Calculations on LiN (Immm) with r2SCAN yield a plasma frequency along the a axis of 5.9 eV, a Drude plasma frequency along b of 2.1 eV and a plasma frequency ω_p along c of 2.2 eV.
With r2SCAN, we obtain for YCd3 (Fm-3m) a ħΩ_p of 5.4 eV, a square root of the mean-square Fermi velocity of 0.91 ×10⁶ m/s, a spin-summed Fermi-level DOS of 0.30 per eV per atom, a λ_ep of 0.33, a transport e-ph coupling strength (λ_tr) of 0.36 and a λ_tr-weighted median phonon energy of 7.8 meV.
Calculations on BaAl2Si2 (I4/mmm) with r2SCAN yield a plasma frequency along the a axis of 3.0 eV and a plasma frequency ω_p along c of 2.7 eV.
With r2SCAN, we obtain for Er3Cu4Si4 (Immm) a plasma frequency along the a axis of 4.0 eV, a Drude plasma frequency along b of 3.1 eV and a plasma frequency ω_p along c of 2.5 eV.
Calculations on BaPt2Ga4 (Immm) with PBEsol + spin-orbit coupling yield a ħΩ_p of 4.8 eV, a square root of the mean-square Fermi velocity of 0.68 ×10⁶ m/s, a ħω_ln of 12 meV, a coupling-weighted RMS phonon energy of 15 meV, an Eliashberg function moment 2∫ω α²F(ω) dω of 84 meV² and a median phonon energy weighted by α²F(ω)/ω of 12 meV.
Calculations on Y3Rh3Ga8 (Immm) with r2SCAN yield a plasma frequency along the a axis of 3.3 eV, a Drude plasma frequency along b of 3.6 eV and a plasma frequency ω_p along c of 2.4 eV.
Calculations on HoAuAl (Pnma) with r2SCAN yield a ħΩ_p of 3.6 eV, a square root of the mean-square Fermi velocity of 0.44 ×10⁶ m/s, a spin-summed Fermi-level DOS of 0.53 per eV per atom, a λ_ep of 0.50, a transport e-ph coupling strength (λ_tr) of 0.51 and a λ_tr-weighted median phonon energy of 11 meV.
With r2SCAN, we obtain for Ni2GeSi (Pmc2_1) a ħΩ_p of 5.3 eV, a square root of the mean-square Fermi velocity of 0.72 ×10⁶ m/s, a ħω_ln of 21 meV, a coupling-weighted RMS phonon energy of 25 meV, an Eliashberg function moment 2∫ω α²F(ω) dω of 140 meV² and a median phonon energy weighted by α²F(ω)/ω of 21 meV.
Calculations on ScPdPt2 (P4/mmm) with PBEsol + spin-orbit coupling yield a ħΩ_p of 4.3 eV, a square root of the mean-square Fermi velocity of 0.36 ×10⁶ m/s, a spin-summed Fermi-level DOS of 0.84 per eV per atom, a λ_ep of 0.30, a transport e-ph coupling strength (λ_tr) of 0.31 and a λ_tr-weighted median phonon energy of 14 meV.
Calculations on ScPdGa (Pnma) with r2SCAN yield a ħΩ_p of 4.7 eV, a square root of the mean-square Fermi velocity of 0.56 ×10⁶ m/s, a ħω_ln of 8.2 meV, a coupling-weighted RMS phonon energy of 13 meV, an Eliashberg function moment 2∫ω α²F(ω) dω of 110 meV² and a median phonon energy weighted by α²F(ω)/ω of 7.5 meV.
Calculations on Sc4Bi3Te (Cmmm) with r2SCAN yield a ħΩ_p of 3.2 eV, a square root of the mean-square Fermi velocity of 0.57 ×10⁶ m/s, a spin-summed Fermi-level DOS of 0.33 per eV per atom, a λ_ep of 0.18, a transport e-ph coupling strength (λ_tr) of 0.23 and a λ_tr-weighted median phonon energy of 20 meV.
Calculations on 1T-TiTe2 (P-3m1) with r2SCAN yield a ħΩ_p of 2.4 eV, a square root of the mean-square Fermi velocity of 0.40 ×10⁶ m/s, a ħω_ln of 14 meV, a coupling-weighted RMS phonon energy of 16 meV, an Eliashberg function moment 2∫ω α²F(ω) dω of 76 meV² and a median phonon energy weighted by α²F(ω)/ω of 15 meV.
With r2SCAN, we obtain for FeCoAl12 (Amm2) a plasma frequency along the a axis of 3.9 eV, a Drude plasma frequency along b of 2.9 eV and a plasma frequency ω_p along c of 3.7 eV.
Calculations on In2BiTe (R-3m) with PBEsol + spin-orbit coupling yield a ħΩ_p of 5.6 eV, a square root of the mean-square Fermi velocity of 0.86 ×10⁶ m/s, a spin-summed Fermi-level DOS of 0.49 per eV per atom, a λ_ep of 0.81, a transport e-ph coupling strength (λ_tr) of 0.82 and a λ_tr-weighted median phonon energy of 8.3 meV.
Calculations on Rh2Sb (Pnma) with PBEsol + spin-orbit coupling yield a ħΩ_p of 2.5 eV, a square root of the mean-square Fermi velocity of 0.24 ×10⁶ m/s, a spin-summed Fermi-level DOS of 0.62 per eV per atom, a λ_ep of 0.34, a transport e-ph coupling strength (λ_tr) of 0.35 and a λ_tr-weighted median phonon energy of 14 meV.
Calculations on YCuSb2 (P4/nmm) with PBEsol + spin-orbit coupling yield a ħΩ_p of 4.9 eV, a square root of the mean-square Fermi velocity of 0.88 ×10⁶ m/s, a ħω_ln of 11 meV, a coupling-weighted RMS phonon energy of 14 meV, an Eliashberg function moment 2∫ω α²F(ω) dω of 64 meV² and a median phonon energy weighted by α²F(ω)/ω of 14 meV.
Calculations on HoRu3B2 (P6/mmm) with r2SCAN yield a ħΩ_p of 4.6 eV, a square root of the mean-square Fermi velocity of 0.42 ×10⁶ m/s, a ħω_ln of 13 meV, a coupling-weighted RMS phonon energy of 23 meV, an Eliashberg function moment 2∫ω α²F(ω) dω of 390 meV² and a median phonon energy weighted by α²F(ω)/ω of 15 meV.
With r2SCAN, we obtain for YAlGe (Cmcm) a ħΩ_p of 4.2 eV, a square root of the mean-square Fermi velocity of 0.70 ×10⁶ m/s, a spin-summed Fermi-level DOS of 0.28 per eV per atom, a λ_ep of 0.29, a transport e-ph coupling strength (λ_tr) of 0.30 and a λ_tr-weighted median phonon energy of 20 meV.
With PBEsol + spin-orbit coupling, we obtain for TiP-type HfP (P63/mmc) a ħΩ_p of 2.9 eV, a square root of the mean-square Fermi velocity of 0.50 ×10⁶ m/s, a ħω_ln of 17 meV, a coupling-weighted RMS phonon energy of 25 meV, an Eliashberg function moment 2∫ω α²F(ω) dω of 120 meV² and a median phonon energy weighted by α²F(ω)/ω of 15 meV.
Calculations on LaCuGa3 (I4mm) with r2SCAN yield a ħΩ_p of 4.7 eV, a square root of the mean-square Fermi velocity of 0.72 ×10⁶ m/s, a spin-summed Fermi-level DOS of 0.31 per eV per atom, a λ_ep of 0.40, a transport e-ph coupling strength (λ_tr) of 0.39 and a λ_tr-weighted median phonon energy of 13 meV.
Calculations on NdAu2In (Fm-3m) with r2SCAN yield a ħΩ_p of 5.8 eV, a square root of the mean-square Fermi velocity of 0.87 ×10⁶ m/s, a spin-summed Fermi-level DOS of 0.38 per eV per atom, a λ_ep of 1.07, a transport e-ph coupling strength (λ_tr) of 0.98 and a λ_tr-weighted median phonon energy of 3.3 meV.
With PBEsol + spin-orbit coupling, we obtain for Nb5Sb4 (I4/m) a ħΩ_p of 2.7 eV, a square root of the mean-square Fermi velocity of 0.33 ×10⁶ m/s, a spin-summed Fermi-level DOS of 0.51 per eV per atom, a λ_ep of 0.30, a transport e-ph coupling strength (λ_tr) of 0.31 and a λ_tr-weighted median phonon energy of 18 meV.
With r2SCAN, we obtain for CaNi2Ge2 (I4/mmm) a ħΩ_p of 5.3 eV, a square root of the mean-square Fermi velocity of 0.55 ×10⁶ m/s, a spin-summed Fermi-level DOS of 0.58 per eV per atom, a λ_ep of 0.43, a transport e-ph coupling strength (λ_tr) of 0.46 and a λ_tr-weighted median phonon energy of 13 meV.
With PBEsol + spin-orbit coupling, we obtain for Ta2Te3 (C2/m) a ħΩ_p of 1.7 eV, a square root of the mean-square Fermi velocity of 0.26 ×10⁶ m/s, a spin-summed Fermi-level DOS of 0.41 per eV per atom, a λ_ep of 0.43, a transport e-ph coupling strength (λ_tr) of 0.41 and a λ_tr-weighted median phonon energy of 10 meV.
Calculations on Ni5Ir (P-62m) with PBEsol yield a majority-spin plasma energy of 3.1 eV, a Fermi-level DOS of majority-spin electrons of 0.54 per eV per atom, an e–ph coupling parameter λ_maj of majority-spin electrons of 0.25, a spin-resolved λ_tr for the majority channel of 0.27, a plasma frequency of the minority-spin carriers of 2.3 eV and a density of states at the Fermi energy in the minority spin channel of 1.76 per eV per atom.
With r2SCAN, we obtain for Ba3Pd2Zn2 (Immm) a ħΩ_p of 3.1 eV, a square root of the mean-square Fermi velocity of 0.39 ×10⁶ m/s, a spin-summed Fermi-level DOS of 0.73 per eV per atom, a λ_ep of 0.49, a transport e-ph coupling strength (λ_tr) of 0.49 and a λ_tr-weighted median phonon energy of 7.7 meV.
With r2SCAN, we obtain for LaCuAl3 (I4mm) a plasma frequency along the a axis of 4.6 eV and a plasma frequency ω_p along c of 3.8 eV.
Calculations on YPdSn (P-62m) with PBEsol + spin-orbit coupling yield a ħΩ_p of 2.9 eV, a square root of the mean-square Fermi velocity of 0.43 ×10⁶ m/s, a ħω_ln of 11 meV, a coupling-weighted RMS phonon energy of 14 meV, an Eliashberg function moment 2∫ω α²F(ω) dω of 40 meV² and a median phonon energy weighted by α²F(ω)/ω of 12 meV.
With r2SCAN, we obtain for SrRh2As2 (I4/mmm) a plasma frequency along the a axis of 4.2 eV and a plasma frequency ω_p along c of 4.1 eV.
With PBEsol + spin-orbit coupling, we obtain for Hf2SnC MAX phase a plasma frequency along the a axis of 5.4 eV and a plasma frequency ω_p along c of 3.6 eV.
Calculations on Hf2Ge (I4/mcm) with r2SCAN yield a ħΩ_p of 3.8 eV, a square root of the mean-square Fermi velocity of 0.50 ×10⁶ m/s, a ħω_ln of 14 meV, a coupling-weighted RMS phonon energy of 16 meV, an Eliashberg function moment 2∫ω α²F(ω) dω of 79 meV² and a median phonon energy weighted by α²F(ω)/ω of 13 meV.
Calculations on CoRh3 (Pm-3m) with PBEsol yield a majority-spin plasma energy of 4.9 eV, a Fermi-level DOS of majority-spin electrons of 0.80 per eV per atom, an e–ph coupling parameter λ_maj of majority-spin electrons of 0.37, a spin-resolved λ_tr for the majority channel of 0.46, a plasma frequency of the minority-spin carriers of 5.5 eV and a density of states at the Fermi energy in the minority spin channel of 0.68 per eV per atom.